Calculated properties

* La2O3 (P-3m1), +2.4% biaxial strain in the (10-10) plane, other dimensions held: DFT-LDA E<sub>strained</sub> − E<sub>unstrained</sub> 14.05 meV per atom, average in-plane stress (σ<sub>xx</sub> + σ<sub>yy</sub>)/2 (tensile > 0) 6.013 GPa
* intermetallic YAu<sub>3</sub> (#221): PET-OMat-S (machine-learned potential) (remark: without LO-TO splitting) highest optical phonon frequency at Γ 145 cm^-1
* W2TeO9 (Cmmm), -3.6% uniaxial strain along [001]: HSE06@PBE computed smallest valence-to-conduction band gap at the same k-point 3.066 eV
* MoMn (P4/mmm): GGA-PBE (remark: doubtful: it includes the strain energy of another functional's geometry) heat of formation 0.14 eV/atom
* In3GaPAs3 (Pmm2), +0.75% uniaxial strain along [100]: LAK cell volume per atom 27.7 Å3/atom
* magnesium zinc oxide (Mg<sub>3</sub>ZnO<sub>4</sub>) (#123): GGA-PBE ΔE (vs. R-3m phase) -1.01 meV per atom
* monoclinic HfO<sub>2</sub> (#14): DFT-LDA ΔE (vs. Pca21 phase) -12.38 meV per atom
* hafnium tin selenide (HfSn<sub>3</sub>Se<sub>8</sub>) (#164), (0001)-plane biaxial strain: -1.2%: HSE06@PBE computed smallest valence-to-conduction band gap at the same k-point 0.794 eV
* indium gallium selenide (In<sub>3</sub>GaSe<sub>4</sub>) (#156): PBE+D3(BJ) electron effective mass m* 0.08 m_0
* 1T-HfS<sub>2</sub> (#164), shear strain of +1.12% between the [1-100] and [11-20] directions: PBE+D3(BJ) E<sub>strained</sub> − E<sub>unstrained</sub> 0.504 meV per atom, τ<sub>shear</sub> 0.671 GPa
* intermetallic WMoCo<sub>6</sub> (#187): DFT-LDA (remark: doubtful: it includes the strain energy of another functional's geometry) heat of formation -0.15 eV/atom
* Ga<sub>2</sub>AlB<sub>3</sub>N<sub>6</sub> (#146), pressurized to 3 GPa: rev-vdW-DF2 electron effective mass m* 0.42 m_0